DFT results

Within r2SCAN meta-GGA, a Ga atom (bonded to 4 O at 1.83 to 1.86 Å) in non-crystalline In-Ga oxide of metal composition In:Ga = 2:1 (defect-free, melt-quenched sample 2) (remark: such values missed their lab check; a learned potential made the glass) is found to have a quadrupole coupling C_Q of ⁷¹Ga of -11.8 MHz and a field-gradient asymmetry η of 0.65.

Within r2SCAN+rVV10, the reaction O-H* + InCp → O-In* + CpH (InCp = (cyclopentadienyl)indium) at a full inhibitor layer of (dimethylamino)trimethylsilane (bound by SiMe3(NMe2) + H* → SiC3H9* + C2H7N; 2.8 per nm²), less one molecule per cell, on a-SiO2 (4.1 OH/nm²) (slab cell with a surface area of 1.45 nm²) (remark: not checked against measurements; one patch of a glass that a learned potential made; the slab has a lower form) is found to have a transition-state energy (relative to the separated reactants) of 0.32 eV, an activation barrier (from the adsorbed state) of 0.90 eV, a shift of the transition-state energy by the inhibitor (inhibited less uninhibited surface, each at its best site) of 0.33 eV, a reaction energy (from the separated reactants to the adsorbed products) of -0.28 eV and a reaction energy (from the separated reactants to the separated products) of 0.22 eV.

Within r2SCAN+rVV10, the reaction O-H* + Hf(NEtMe)4 → O-Hf(NEtMe)3* + HNEtMe (first ligand exchange) on monoclinic HfO2(-111) ALD starting surface with 2.3 terminal hydroxyls and 2.3 bridging hydroxyls (OH) per nm² (lateral cell area of 1.31 nm²) (remark: this method missed its lab check on barriers; a lower path may exist; includes a rearrangement after desorption) is found to have an overall barrier (largest rise from any state to a later one, desorption included) of 0.18 eV.

the aqueous cleavage of the Ge-Si bond of GeH(OH)2-SiH3 (a cluster model of SiGe) by water (3 further explicit waters, in pure water, direct path with no adduct) was studied in r2SCAN-D4/SMD//B3LYP-D4 (remark: this method missed its lab check; ωB97M-V's barriers for Ge and SiGe are far above those from measured etch rates), where its Gibbs energy barrier at 25 °C (largest rise from the reactants or any minimum reached first) equals 152.5 kJ/mol and its log10 of the Eyring rate per bond in s⁻¹ (25 °C, in pure water) equals -13.9.

A surface Ga atom (bonded to 3 O, and to Cl of the adsorbate; 1.1 Å below the adsorbate-free surface's top heavy atom) beside reacted MoO2Cl2 (split into ClMoO2 (on O) and Cl (on Ga)) on a-InGaZnO4 (6.9 OH/nm²) (surface coverage 0.86 nm⁻²) was studied in r2SCAN ΔSCF on r2SCAN+rVV10 geometries (remark: its lab check passed, but had no case like this; one small patch, and a learned potential made the glass; the surface is metastable, as it has a lower form; its calibration, in a metal, may not carry over; other products may be lower), where its core-level Ga 2p3/2 binding energy (from the vacuum level of the adsorbate-free surface, calibrated to one measured line) equals 1122.53 eV.

Cu at the Σ11 (332)[1-10] STGB in bcc Mo (one solute per 0.93 nm² of boundary area) was studied in r2SCAN meta-GGA (remark: not checked against measurements), where its free-surface segregation energy from a substitutional site in bulk Mo (negative if bound) (solute at its most stable site on either fracture surface) equals -1.39 eV.

A Si_Zn-Sn_Zn pair in B4 ZnO (charge +2, atom: O with 1 Si at 1.62 Å and 2 Zn at 2.05 Å, 1.6 Å from the defect) was studied in r2SCAN meta-GGA, where its Bader charge of O (ground state) equals -1.51 e and its change in the Bader charge of O (from the perfect crystal) equals -0.24 e.

Within PBEsol on r2SCAN geometries, the model's 3 Al atoms bonded to eight Ti and one O in the electrode in a stack of Ti3AlC(001)/monoclinic HfO2(001)/Ti3AlC(001) (remark: atoms' shifts narrowly missed their lab check; one small model of the interface; the stack's own moments are left out; the frozen core made Al's shifts 12% off in test molecules) is found to have a mean initial-state Al 2p binding-energy shift (relative to the mean line inside the electrode) of 0.64 eV, a lowest initial-state Al 2p binding-energy shift (relative to the mean line inside the electrode) of 0.40 eV and a highest initial-state Al 2p binding-energy shift (relative to the mean line inside the electrode) of 0.77 eV.

An O atom (bonded to 2 Si at 1.63 to 1.65 Å with an angle of 150°; 1.7 Å from the defect's centre; 0.1 Å into the amorphous SiO2 from the Si/SiO2 interface at the channel's lower face) at a Si dangling bond (backed by two Si and one O) (charge 0; spin moment 1 μB; 0.5 Å into the Si from the Si/SiO2 interface at the channel's lower face) in a stack of Al2O3 on SiO2/Si(001) was studied in r2SCAN ΔSCF on HSE06 geometries (remark: atoms' shifts narrowly missed their lab check; one small model of the interface; the mean of any spin-split line), where its core-level O 1s binding-energy shift (relative to the same atom without the defect) equals -0.07 eV.

Te(iPr)2 adsorbed on bare Cu(111) (not dissociated, surface concentration 0.67E14 cm-2) was studied in vdW-DF2, where its shortest bond from adsorbate Te to surface Cu equals 2.77 Å.

a single gas-phase pair of neutral Cu and Hg atoms (putative electronic ground state) was studied in scalar-relativistic r2SCAN, where its highest occupied orbital energy (0.8 Å apart) equals -4.63 eV, its highest occupied orbital energy (0.9 Å apart) equals -5.09 eV, its highest occupied orbital energy (1 Å apart) equals -5.24 eV, its highest occupied orbital energy (1.1 Å apart) equals -4.48 eV, its highest occupied orbital energy (1.2 Å apart) equals -3.84 eV and its highest occupied orbital energy (1.3 Å apart) equals -3.59 eV.

Within PBE0-D3(BJ) on r2SCAN+rVV10 geometries, the reaction Si-O + NH3 → Si-NH2 + H-O of one molecule with one Si-O bond in a-MgSiO3 (at one 1.65 Å bond of the attacked SiO4 unit, selected for low transition-state energy, the leaving O bound to 1 Si and 2 Mg at 93° and 113° from the bond) (remark: barely checked against measurements; a learned potential made the glass; other bonds change too; probably about 0.2 eV too low, to judge by coupled cluster on molecules; the search is unsure in glasses with a metal; the highest of 2 saddles; includes the molecule's move from another atom, where it may react more easily) is found to have an activation barrier (from the molecule's lowest state beside the bond) of 1.96 eV.

Within HSE06 on r2SCAN+rVV10 geometries, non-polar orthorhombic (Pbcn) HfO2 with Ce on 6.25% of the cation sites, with the dopants filling adjacent cation planes in turn, normal to the polar phase's c axis (stress-free, Hf30Ce2O64 cell) (remark: not checked against measurements) is found to have a computed band gap (counting any defect levels) of 4.24 eV.

WOCl3* on W(110) was studied in detailed balance with unit sticking on optB88-vdW//rev-vdW-DF2 (remark: the same calculation in rev-vdW-DF2 missed its lab check on binding energies), where its log10 of the desorption rate constant in s⁻¹ (200 °C) equals -33.2, its log10 of the desorption rate constant in s⁻¹ (300 °C) equals -24.1 and its log10 of the desorption rate constant in s⁻¹ (400 °C) equals -17.7.

Within a mean-field microkinetic model on r2SCAN+rVV10//rev-vdW-DF2 (worse than guessing on published processes), thermal ALD of WSi2 on Si-terminated tetragonal WSi2(112) from WF6, then SiH2Cl2 (doses: 10 Pa for 2 s then 100 Pa for 10 s, with 5 s purges) (remark: this model missed its lab check; some by-products' volatility is assumed; saturation is unsure, as dense layers rebuild the surface; no growth of WSi2; that may be false, as this functional puts deposition too far uphill; not yet steady) is found to have a net Si growth per cycle (200 °C) of -0.015 atoms/nm² and a net W growth per cycle (200 °C) of 0.010 atoms/nm².

Within rev-vdW-DF2//r2SCAN+rVV10, the reaction O-H* + Sn(tBu)(NMe2)3 → O-Sn(tBu)(NMe2)2* + HNMe2 (first ligand exchange) on hydroxylated beta-Ga2O3 (010) surface with 5.8 terminal and 5.8 bridging OH groups per square nanometre (lateral cell area of 1.37 nm²) (remark: not checked against measurements) is found to have an adsorption energy before reaction (negative if bound) of -1.25 eV and a reaction energy (from the separated reactants to the separated products, at the best site found) of -1.32 eV.

the aqueous cleavage of the Si-O bond of Si(OH)2-O in the ring Si(OH)2O(Si(OH)2O)3 (a cluster model of SiO2) by F⁻ (3 further explicit waters, etchant at 1 mol/L, associative path) was studied in ωB97M-V/SMD//B3LYP-D4 (remark: this method missed its lab check; the change with temperature is unreliable), where its Gibbs energy barrier at 80 °C (largest rise from the reactants or any minimum reached first) equals 48.1 kJ/mol and its log10 of the Eyring rate per bond in s⁻¹ (80 °C, 1 mol/L of etchant) equals 5.7.

Within r2SCAN meta-GGA, AlN [P63mc] (wurtzite-type, stretched along [0001] with transverse and shear stresses relaxed to zero) is found to have a true tensile stress (at 1% tensile strain) of 3.53 GPa, a true tensile stress (at 2.5% tensile strain) of 8.98 GPa, a true tensile stress (at 5% tensile strain) of 18.1 GPa, a true tensile stress (at 7.5% tensile strain) of 26.7 GPa, a true tensile stress (at 10% tensile strain) of 34.2 GPa and a true tensile stress (at 12.5% tensile strain) of 39.8 GPa.

SiH4 adsorbed on Ru(0001) precovered with 6.9 Cl per nm² (1.02 nm² cell) was studied in rev-vdW-DF2 (remark: it may split as it lands), where its shortest bond from adsorbate Si to surface Ru equals 2.41 Å, its shortest bond from adsorbate H to surface Ru equals 1.68 Å and its longest Si-H bond length within the adsorbate equals 1.81 Å.

Within HSE06 hybrid DFT, Ir on Al's site in α-Al2O3 [R-3c] (net spin 1 μB at charge -1 and 2 μB at charge -2) (remark: one charge is never the lowest (negative U); the spin is unsure) is found to have a mass-weighted displacement ΔQ between the charge states (-1/-2) of 2.95 amu^½ Å and a largest displacement of an atom between the charge states (-1/-2) of 0.17 Å.

Within r2SCAN-D4//ωB97X-D3(BJ), the gas-phase ion-pair formation e⁻ + Ir(allyl) → Ir⁻ + allyl⁺ + e⁻ (remark: not checked against measurements; includes a large, rough spin-orbit shift) is found to have a thermochemical threshold energy at 0 K of 9.79 eV.

Within r2SCAN+rVV10, a 3-layer stack of WSi2N4 in AbBcBbA BcCaCcB CaAbAaC stacking (sites lettered from the bottom, anions in capitals) (remark: not checked against measurements) is found to have a share of the conduction band minimum on layer 2 from the bottom of 0.00 % and a share of the conduction band minimum on layer 3 from the bottom of 100 %.

the F_O defect in a-In-Ga-Zn-O with a cation ratio of In:Ga:Zn = 1:3:6 (averaged across sites) was studied in HSE06 hybrid DFT (remark: a learned potential made the glass; not checked against measurements; some of its traps are shallow in r2SCAN, and may ionise in a larger cell), where its transition level below conduction band (+1/-1) equals -0.49 eV.

Within r2SCAN+rVV10, an adsorbed aluminum cluster of 3 atoms on clean MgO(100) (lowest in energy among the heaped or upright isomers) is found to have a shortest Al-Al distance within the cluster of 2.52 Å, a shortest distance to a surface O atom of 1.89 Å, a net Bader charge on the cluster of 0.27 e, a net Hirshfeld spin moment on the cluster of 0.5 μB and an adhesion energy against the free cluster frozen in this shape (positive if bound) of 2.71 eV.

Within a collision-limit estimate on CCSD(T)//PBE0-D3(BJ), the gas-phase reaction Ni(CO)3(NCMe) → Ni(CO)3 + MeCN (NCMe: acetonitrile) (remark: not checked against measurements) is found to have a log10 of an upper bound on the high-pressure rate constant in s⁻¹ (200 °C) of 9.0, a log10 of an upper bound on the high-pressure rate constant in s⁻¹ (300 °C) of 10.5 and a log10 of an upper bound on the high-pressure rate constant in s⁻¹ (400 °C) of 11.5.

Within LC-ωPBE-D3(BJ)/SMD//B3LYP-D4, H2PO4⁻-promoted Si–O bond hydrolysis of the SiO2 cluster model Si(OSiH3)(OH)2-OSiH3 in water (plus 3 explicit H2O, etchant conc. 1 M, proceeding associatively on a path other than the lowest found) (remark: this method missed its lab check) is found to have a Gibbs energy barrier at 25 °C (largest rise from the reactants or any minimum reached first) of 63.7 kJ/mol.

the reaction 3 RhF6(g) + 17/6 Si3H8(g) → Rh3Si4(s) + 9/2 SiF4(g) + 34/3 H2(g) was studied in optB88-vdW//rev-vdW-DF2 (remark: this method missed its lab check, putting depositions too far uphill), where its electronic reaction energy equals -50.51 eV, its reaction free energy with each gas at 1 bar (200 °C) equals -55.46 eV, its reaction free energy with each gas at 1 bar (300 °C) equals -56.40 eV and its reaction free energy with each gas at 1 bar (400 °C) equals -57.35 eV.

Within transition-state theory on HSE06-D3(BJ)//r2SCAN+rVV10, the etch step (*Si)GeHCl2 + HF(g) + H2O(g) → *SiH + GeHCl2F(g) + H2O(g) (HF breaking the last Ge-Si back bond, with H2O as the proton's relay) on Si(111) with a single hydrogen atom chemisorbed on each first-layer silicon atom (1.15 nm² slab model) (remark: r2SCAN+rVV10 missed its lab check on barriers) is found to have a log10 of the rate constant of crossing the barrier in s⁻¹ (from the adsorbed state, 25 °C) of -25.6, a log10 of the rate constant of crossing the barrier in s⁻¹ (from the adsorbed state, 250 °C) of -10.0 and a log10 of the rate constant of crossing the barrier in s⁻¹ (from the adsorbed state, 600 °C) of -1.7.

Within rev-vdW-DF2//r2SCAN+rVV10, the reaction [C5H7O2]* + MoCp2H2 → H* + [C5H7O2]MoH(C5H5)2* (MoCp2H2 = bis(cyclopentadienyl)dihydridomolybdenum) at a full inhibitor layer of acetylacetone (enol) (bound by Hacac → C5H7O2* + ½ H2; 3.4 per nm²) on pristine (100) surface of TiN (slab cell with a surface area of 1.78 nm²) (remark: not checked against measurements; a structure isn't fully relaxed; from a constrained structure, not a true saddle) is found to have a transition-state energy (relative to the separated reactants) of 5.74 eV and an activation barrier (from the adsorbed state) of 6.23 eV.

Within r2SCAN meta-GGA, Ni_Ga in zinc-blende GaAs [F-43m] (total magnetic moment 3 μB for q = 0 and 2 μB for q = -1) (remark: such barriers missed their lab check, and real ones can be far lower) is found to have a Marcus capture barrier (electron capture at charge 0) of 0.72 eV, a classical capture barrier from the configuration-coordinate curves (hole capture at charge -1) of 0.05 eV and a Marcus capture barrier (hole capture at charge -1) of 0.04 eV.

monoclinic (P21/c) ZrO2 with Ba on 3.12% of the cation sites and compensating vacancies on 1.56% of the O sites (clamped to the polar phase's (111) plane at +3% biaxial strain, in its own lowest orientation, one quasi-random Zr31BaO63 cell) was studied in HSE06 on r2SCAN+rVV10 geometries (remark: not checked against measurements), where its highest filled level relative to the polar Pca21 film's (aligned at the anions) equals -0.06 eV and its lowest empty level relative to the polar Pca21 film's (aligned at the anions) equals -0.03 eV.

Within CCSD(T)//ωB97X-D3(BJ), the gas-phase reaction NH3 + cyclo[OSiH2OSiH2OSiH2OSiH2] → NH2SiH2OSiH2OSiH2OSiH2OH (second reactant: a molecular model of a siloxane ring of four Si; surface modeled: silica) (remark: not checked against measurements) is found to have an activation enthalpy at 298 K (from separated reactants, singlet path) of 126.6 kJ/mol.